Simulation summary

γ-Y2Si2O7 (P21/c), interstitial H, in the growth that favours it most by r2SCAN with HSE06 band edges -> formation energy with Fermi level in mid gap 1.40 eV
SrPtIn (Pnma), dilute Cu solute by r2SCAN (remark: it replaces Pt; with a chemical potential of -1.48 eV for the replaced atom) -> heat of solution from its element 0.26 eV
Ba2Sc2(B2O5)(BO3)2 (#15), O(i), growth conditions giving the lowest defect formation energy by r2SCAN with HSE06 band edges (remark: further charges may be stable) -> formation energy with Fermi level in mid gap 1.65 eV
DyPS4 (I41/acd), (213) surface, ending in S (out of PS) over 2 S, S, 2 S, 2 Dy, P (out of PS) and P3S3 by r2SCAN (remark: 4f levels left out) -> filled surface states above valence top 0.17 eV, tensile surface stress averaged over directions 0.0 N/m
Cs3CoCl5(100) surface (#140), terminated by Cs over 2 Cl, from the bulk band edges by HSE06 -> electron affinity 1.97 eV
wurtz-stannite Ag2CdGeS4, Al(Ge) by r2SCAN with HSE06 band edges (remark: further charges may be stable) -> transition level above valence band (+1/-1) 0.02 eV, transition level below conduction band (+1/-1) 1.74 eV
Ba3CaSn2(010) surface (#72), terminated by Ba over Sn by r2SCAN -> surface energy 0.44 J/m²
Sr6ZrO8 (Fm-3m), interstitial O by HSE06 -> transition level above valence band (+1/0) 0.62 eV, transition level below conduction band (+1/0) 4.68 eV, transition level above valence band (0/-1) 3.16 eV, transition level below conduction band (0/-1) 2.14 eV, transition level above valence band (-1/-2) 3.52 eV, transition level below conduction band (-1/-2) 1.78 eV
silver subfluoride (Ag2F) (P-3m1), (01-11) surface, ending in Ag2F over Ag2F by r2SCAN -> work function 4.61 eV
BaAl2Te4 (#125), Al(i) by DD-RSH-CAM (remark: further charges may be stable) -> transition level above valence band (+2/+1) 0.31 eV, transition level below conduction band (+2/+1) 2.29 eV, transition level above valence band (+1/0) 2.41 eV, transition level below conduction band (+1/0) 0.20 eV
SrLaO2(O2) (Cm), (100) surface, ending in O over Sr, from the bulk band edges by r2SCAN -> electron affinity 3.37 eV
Sr2CaMoO6 (P21/c), La on Sr's site by r2SCAN with HSE06 band edges (remark: further charges may be stable; Its formation energy is below zero at every Fermi level, so either the crystal takes up this defect in bulk, or a competing phase that would limit it isn't listed) -> zero phonon line (hole capture at charge 0) 3.11 eV, relaxation energy (hole capture at charge 0) 0.85 eV, mean phonon energy (hole capture at charge 0) 76 meV, lower bound on the Huang Rhys factor (hole capture at charge 0) 11.2, classical barrier to nonradiative capture (hole capture at charge 0) 1.49 eV, emission peak if radiative (hole capture at charge 0) 2.26 eV
CrB-type YCo(110) surface, terminated by Y over Co by r2SCAN -> work function 2.70 eV
InSnTe3 (#12) by r2SCAN+rVV10 -> volume 32.6 Å³ per atom
MgZnO2 (#166), F(O), growth conditions giving the lowest defect formation energy by r2SCAN with HSE06 band edges -> formation energy with Fermi level in mid gap -0.13 eV
Ba2OTe(101) surface (#129), terminated by Te over Ba by r2SCAN+rVV10 -> outer atoms move out from slab middle (Te) -0.21 Å
La3Cu3Bi4 (#220), neutral V(Cu), Cu-rich regime by r2SCAN+rVV10 -> unrelaxed formation energy 0.33 eV
U3TaC4 (#13) by r2SCAN -> formation energy -0.41 eV per atom
BaCuScS3 (#63), Sc(Cu), growth conditions giving the lowest defect formation energy by r2SCAN with HSE06 band edges (remark: further charges may be stable) -> formation energy with Fermi level in mid gap 1.23 eV
Mg2ZnSeS2 (#36), Ho(Zn) by r2SCAN with HSE06 band edges (remark: further charges may be stable) -> emission width at 300 K (hole capture at charge 0) 0.45 eV
Fe0.75Al0.25BO3 (#167), chemically disordered alloy by r2SCAN+U -> mixing energy 6.8 meV/atom, interaction parameter 0.182 eV per shared site, net spin moment 0.00 μB/atom, density 4.08 g/cm³, volume above Vegard's law 0.1 %
monoclinic hafnium oxide, (Ba(Hf) + Sr(Hf)) complex by HSE06 -> transition level above valence band (-2/-4) 2.21 eV, transition level below conduction band (-2/-4) 3.48 eV
Al8SbAs7 (#216), Cr(Al), crystallographic site 16e at (0.13, 0.13, 0.13), synthesis conditions most favoring the defect by r2SCAN with HSE06 band edges -> formation energy with Fermi level in mid gap 1.44 eV
ErCo2Si2(103) surface (#139), terminated by Co over Si by r2SCAN -> outer atoms move out from slab middle (Co) -0.25 Å
chalcopyrite magnesium germanium arsenide, Cr(Mg), growth conditions giving the lowest defect formation energy by r2SCAN with HSE06 band edges -> formation energy with Fermi level in mid gap 0.93 eV
alpha-IrSn4(10-10) surface, terminated by half a plane of Sn over Sn by r2SCAN -> outer atoms move out from slab middle (Sn) -0.10 Å
Y2BiSb(10-11) surface (#166), terminated by half a plane of Sb over Y by r2SCAN+rVV10 -> surface energy 1.22 J/m²
MAB phase manganese aluminum boride(010) surface, terminated by Mn over B and, on the other side, terminated by Al over Mn by r2SCAN -> mean surface energy 1.92 J/m², mean tensile surface stress averaged over directions 1.2 N/m
Co3Ga(010) surface (#59), terminated by 2 Co over CoGa and, on the other side, terminated by CoGa over 2 Co by r2SCAN -> mean surface energy 2.00 J/m², mean tensile surface stress averaged over directions 1.5 N/m
Sr2GaAlSe5 (#36), Li(Sr), site 4a: 0 0.12 0 by r2SCAN+rVV10 with HSE06 band edges (remark: further charges may be stable) -> unpaired electrons (charge 0) 1, unpaired electrons (charge -1) 0.00
spinel zinc indate, Li(Zn) by r2SCAN with HSE06 band edges (remark: further charges may be stable) -> transition level above valence band (0/-1) 0.68 eV, transition level below conduction band (0/-1) 2.27 eV
Ba3ThSe5S2 (#44) by r2SCAN+rVV10 -> energy above hull 33 meV/atom, cohesive energy 4.92 eV/atom, density 5.41 g/cm³, formation energy with spin-orbit coupling -1.946 eV/atom